With r2SCAN meta-GGA, we obtain for a Ga atom (bonded to 4 O; 3.34 Å from the defect) at interstitial H (charge -1; as a hydroxyl; nearest metals Ga at 2.4 Å, Ga at 2.5 Å, Ga at 2.7 Å, Ga at 3.3 Å and Ga at 3.3 Å) in Ga$_2$O$_3$ with an amorphous structure (remark: not checked against measurements; a learned potential made the glass; metals trap two of the electrons; includes a lasting rearrangement of the glass; without the cell's charged background, about 0.2 eV higher per unit of positive charge; with the core hole its sign may differ) a Ga 1s binding energy shift in the initial-state approximation, relative to the Ga mean in the pristine film of -0.03 eV and an initial-state Ga 1s core-level shift (CLS) from the same atom's binding energy in the pristine structure of 0.01 eV. Calculations on a Ga atom (bonded to 4 O; to 5 O without the defect; 2.97 Å from the defect) at interstitial H (charge -1; as H on metal; nearest metals Zn at 1.7 Å, Zn at 1.7 Å, Ga at 2.6 Å, Ga at 3.0 Å and Zn at 3.6 Å) in amorphous oxide with a metal composition of In:Ga:Zn = 1:3:2 with r2SCAN meta-GGA (remark: not checked against measurements; a learned potential made the glass; usually not the lowest form at this charge; without the cell's charged background, about 0.2 eV higher per unit of positive charge; with the core hole its sign may differ) yield a Ga 1s binding energy shift in the initial-state approximation, relative to the Ga mean in the pristine film of -0.23 eV and an initial-state Ga 1s core-level shift (CLS) from the same atom's binding energy in the pristine structure of 0.07 eV. With r2SCAN meta-GGA, we obtain for a Ga atom (bonded to 4 O; 2.82 Å from the defect) at an O vacancy with two H 3.9 and 4.1 Å away (charge 0; as two H on metals; the missing O was bonded to 3 Ga; the metals nearest to the vacant site are Ga at 2.1 Å, Ga at 2.1 Å, Ga at 2.8 Å, Ga at 2.9 Å and Ga at 2.9 Å) in indium gallium oxide (amorphous, 1 In per 5 Ga) (remark: not checked against measurements; a learned potential made the glass; includes a lasting rearrangement of the glass; with the core hole its sign may differ) a Ga 1s binding energy shift in the initial-state approximation, relative to the Ga mean in the pristine film of 0.08 eV and an initial-state Ga 1s core-level shift (CLS) from the same atom's binding energy in the pristine structure of 0.73 eV. Calculations on a Ga atom (bonded to 5 O; to 6 O without the defect; 3.68 Å from the defect) at an O vacancy (charge 0; the missing O was bonded to 3 Ga; nearest metals Ga at 1.5 Å, Ga at 1.5 Å, Ga at 2.4 Å, Ga at 2.9 Å and Ga at 3.3 Å) in gallium zinc oxide (amorphous, 5 Ga per 1 Zn) with r2SCAN meta-GGA (remark: not checked against measurements; a learned potential made the glass; with the core hole its sign may differ) yield a Ga 1s binding energy shift in the initial-state approximation, relative to the Ga mean in the pristine film of -0.48 eV and an initial-state Ga 1s core-level shift (CLS) from the same atom's binding energy in the pristine structure of 0.11 eV. With r2SCAN meta-GGA, we obtain for a Ga atom (bonded to 4 O; 3.51 Å from the defect) at an O vacancy with two H 3.4 and 5.8 Å away (charge +2; as one H on metal and a hydroxyl; the missing O was bonded to 2 Ga and 1 Zn; the metals nearest to the vacant site are Ga at 1.7 Å, Ga at 2.0 Å, Zn at 2.2 Å, Ga at 3.3 Å and Zn at 3.4 Å) in gallium zinc oxide (amorphous, 2 Ga per 1 Zn) (remark: not checked against measurements; a learned potential made the glass; includes a lasting rearrangement of the glass; without the cell's charged background, about 0.2 eV higher per unit of positive charge; with the core hole its sign may differ) a Ga 1s binding energy shift in the initial-state approximation, relative to the Ga mean in the pristine film of -0.11 eV and an initial-state Ga 1s core-level shift (CLS) from the same atom's binding energy in the pristine structure of 0.07 eV. Calculations on a Ga atom (neighbours O at 1.81, 1.83 and 1.86 Å; H at 1.61 Å; nearest metal Ga at 2.82 Å; 1.61 Å from the defect) at an O vacancy holding two H (charge 0; as two H on metals; the missing O was bonded to 2 Ga and 1 Zn; nearest metals Zn at 1.7 Å, Ga at 1.9 Å, Ga at 2.1 Å, Ga at 3.1 Å and Zn at 3.3 Å) in amorphous oxide with a metal composition of In:Ga:Zn = 1:2:1 with r2SCAN meta-GGA (remark: not checked against measurements; a learned potential made the glass; with the core hole its sign may differ) yield a Ga 1s binding energy shift in the initial-state approximation, relative to the Ga mean in the pristine film of 0.06 eV and an initial-state Ga 1s core-level shift (CLS) from the same atom's binding energy in the pristine structure of 0.06 eV. Calculations on a Ga atom (bonded to 4 O; 3.72 Å from the defect) at interstitial H (charge +1; as a hydroxyl; nearest metals Ga at 2.6 Å, Ga at 2.6 Å, Ga at 2.7 Å, Ga at 3.1 Å and In at 3.3 Å) in amorphous In-Ga oxide (In:Ga = 1:2) with r2SCAN meta-GGA (remark: not checked against measurements; a learned potential made the glass; includes a lasting rearrangement of the glass; without the cell's charged background, about 0.2 eV higher per unit of positive charge; with the core hole its sign may differ) yield a Ga 1s binding energy shift in the initial-state approximation, relative to the Ga mean in the pristine film of 0.04 eV and an initial-state Ga 1s core-level shift (CLS) from the same atom's binding energy in the pristine structure of 0.30 eV. With r2SCAN meta-GGA, we obtain for a Ga atom (bonded to 4 O; 3.60 Å from the defect) at an O vacancy holding one H (charge -1; as H on metal; the missing O was bonded to 2 Ga and 1 Zn; nearest metals Ga at 1.3 Å, Ga at 1.7 Å, Zn at 2.1 Å, Ga at 3.0 Å and Ga at 3.5 Å) in amorphous oxide with a metal composition of In:Ga:Zn = 1:4:1 (remark: not checked against measurements; a learned potential made the glass; metals trap two of the electrons, and in HSE06 such forms are almost never as stable as charge +1; without the cell's charged background, about 0.2 eV higher per unit of positive charge; with the core hole its sign may differ) a Ga 1s binding energy shift in the initial-state approximation, relative to the Ga mean in the pristine film of 0.11 eV and an initial-state Ga 1s core-level shift (CLS) from the same atom's binding energy in the pristine structure of -0.06 eV.